r2SCAN+rVV10 run on clean Y2O3(111) slab with the bixbyite structure, top Y atom (originally bonded to 5 O) carrying 3 Cl and 2 N2H4 (the surface has 3 H on its O atoms), surface unit cell of 1.94 nm² (remark: a state may be metastable) finished: Bader charge on Y = 2.19 e, Σq_Bader over the ligands = -2.39 e, Δz of the Y atom (positive outward) = 0.90 Å, minimum Y-surface bond length = 2.19 Å, no. of Y-surface bonds left = 3